Simulation summary

With DFT-r2SCAN, we obtain for AgScS2O8 (space group C2/m) (remark: doubtful) a hole mass (harmonic mean over directions) of 2.960 m_e.
With DFT-PBEsol, we obtain for TiZrHf2O8 (space group P-42m, #111) (remark: doubtful) a hole mass (harmonic mean over directions) of 2.264 m_e.
Calculations on C6H4F4Br2Bi2 (space group P-1) with DFT (LDA) yield a hole mass (harmonic mean over directions) of 1.190 m_e.
With DFT (LDA), we obtain for anosovite-type tantalum(V) nitride (sheared by +2.25% between the [001] and [010] axes) a hole mass (harmonic mean over directions) of 0.538 m_e.
With PBEsol+D3, we obtain for PbMgLa2O5 (space group Immm) a hole mass (harmonic mean over directions) of 0.882 m_e.
Calculations on ZnH2 (space group Pbcn) with DFT-PBEsol yield a hole mass (harmonic mean over directions) of 0.383 m_e, a shear modulus (Hill average) of 33.53 GPa, a Young's modulus (Hill average) of 87.43 GPa, a Poisson's ratio (Hill average) of 0.304, a longitudinal speed of sound in a polycrystal of 5.139 km/s and a transverse speed of sound in a polycrystal of 2.728 km/s.
Calculations on Sn2ZrO4 (space group P42/mbc) with DFT-PBEsol yield a hole mass (harmonic mean over directions) of 1.213 m_e, an elastic constant C11 of 60.30 GPa, an elastic constant C12 of 60.17 GPa, an elastic constant C13 of 31.03 GPa and an elastic constant C33 of 165.9 GPa.
With sX-LDA, we obtain for Na2InGaSe4 (space group Amm2) (remark: doubtful) a hole mass (harmonic mean over directions) of 1.372 m_e.
With r2SCAN+rVV10, we obtain for C6Al2Cl10N2S4 (space group P-1) (at 1.5 GPa) a hole mass (harmonic mean over directions) of 3.150 m_e.
Calculations on Sb4SSe3Te2 (space group R3m, #160) (biaxially strained by -1% in the (0001) plane) with TASK yield a hole mass (harmonic mean over directions) of 1.065 m_e.
With DFT-r2SCAN, we obtain for C4H7BrINTe2 (space group Cc) (-1% uniaxial strain along [001]) a hole mass (harmonic mean over directions) of 2.131 m_e, an energy relative to the unstrained cell of 0.070 meV/atom and a uniaxial stress, positive in tension of -0.136 GPa.
Calculations on HgCd2MgS4 (space group I-42m, #121) (+1.6% [100] uniaxial strain, lateral dimensions fixed) with revTPSS yield a hole mass (harmonic mean over directions) of 0.429 m_e and a median energy of the optical transitions of 5.581 eV.